DFT-HSE06 run on Cd4 Hg3 S6 Se1 in R3m, #160, at 1 GPa finished: theoretical bandgap = 0.68 eV
PET-OMAD-S (machine-learned potential) run on Cu1 Ge1 Sb1 in P2₁3, #198 finished: atomic volume = 19.0 A^3/atom
HISS run on Al4 Ca3 Sn2 in P-62m, #189 finished: theoretical bandgap = 0.00 eV
DFT-PBEsol run on N1 Sn1 Zr2 in R3m, #160 finished: density of electronic states g(E) within roughly 0.2 eV on either side of the Fermi level = 0.390 states/eV per atom, ⟨vF⟩ = 6.162 10⁵ m/s, Hill-averaged shear modulus GH = 78.10 GPa, Young's modulus (Voigt–Reuss–Hill average) = 200.1 GPa, C11 = 241.7 GPa, C12 = 105.2 GPa
DFT-r2SCAN run on Rb3LuBrCl5 in P1 finished: static relative permittivity = 6.5
DFT-PBEsol run on ordered Zn₀.₇₅Cd₀.₂₅AlAsO in P1, #1 finished: harmonic mean of the directional hole effective masses = 0.636 m_0, Hill-averaged shear modulus GH = 28.98 GPa, Young's modulus (Voigt–Reuss–Hill average) = 77.84 GPa, ω_max(Γ) of the simulation cell = 643.7 cm⁻¹, enthalpy of mixing ΔH_mix from the Pca21 end members ZnAlAsO and CdAlAsO = 0.071 meV per atom, Voigt-Reuss-Hill Poisson ratio ν_VRH = 0.343
rMS-RPBEl run on Ge1 Si9 Sn2 in P3m1, #156 finished: ΔEf = 0.13 eV atom⁻¹
DFT-PBEsol run on ordered SrTe₀.₈Se₀.₂ in C2/m, #12 (remark: doubtful) finished: effective mass of electrons = 0.34 m_0
r2SCAN+rVV10 run on zinc-blende BeSe in F-43m finished: atomic volume = 17.1 A^3/atom
HISS+SOC run on Cu1 Sn2 in Pnnm, #58, on the lattice of AuSn2 finished: density of electronic states g(E) within roughly 0.2 eV on either side of the Fermi level = 0.365 states/eV per atom
r2SCAN+rVV10 run on Al1 Cu1 Pd1 Zn1 in F-43m, #216 finished: atomic volume = 13.3 A^3/atom
DFT (LDA) run on CeSeH in P63/mmc finished: density of electronic states g(E) within roughly 0.2 eV on either side of the Fermi level = 2.318 states/eV per atom, degree of spin polarisation around EF = 85.87 %, maximum local spin moment = 0.856 Bohr magnetons
DFT-PBEsol run on Ag1 Ge3 Sr1 in I4mm, #107 finished: ΔEf = -0.34 eV atom⁻¹
DFT-HSE06 run on Ni1 Se4 W1 in P2/c, #13 (remark: without LO-TO splitting) finished: highest Γ-point phonon frequency = 267 cm⁻¹
DFT-HSE06 run on Ir1 Nb1 P1 in P-62m, #189 finished: ΔEf = -0.94 eV atom⁻¹
DFT-PBEsol run on As1 N1 O1 Th2 in P3m1, #156, +1.5% biaxial strain in the (0001) plane finished: theoretical smallest direct gap = 1.103 eV
DFT-r2SCAN run on W5MoN6 in P-6m2 finished: ΔEf = -0.21 eV atom⁻¹
DFT (LDA) run on Ir1 Rh1 in Pmmn, #59 finished: density of electronic states g(E) within roughly 0.2 eV on either side of the Fermi level = 1.088 states/eV per atom
DFT-PBEsol run on Ir4P4Te3S in R3, -3% biaxial strain in the (0001) plane finished: strain-induced change in total energy = 31.89 meV per atom, direction-averaged in-plane stress σip (positive for tension) = -10.19 GPa
HLE17 run on ordered W₀.₇₅Mo₀.₂₅O₂ in Pmm2, #25 finished: harmonic mean of the directional hole effective masses = 0.565 m_0
r2SCAN+SOC run on C1 Ca2 Ge2 Os2 in C2/m, #12, +3.6% shear strain between [010] and [001] finished: density of electronic states g(E) within roughly 0.2 eV on either side of the Fermi level = 0.332 states/eV per atom
DFT-PBEsol run on Sr2MgBN3 in P4/mmm (remark: without LO-TO splitting) finished: highest Γ-point phonon frequency = 1738 cm⁻¹
HISS+SOC run on Ba1 Ge2 Zn2 in I4/mmm, #139 finished: theoretical bandgap = 0.00 eV
DFT-PBEsol run on Cs2ScInTe4 in C2 finished: ΔEf = -0.93 eV atom⁻¹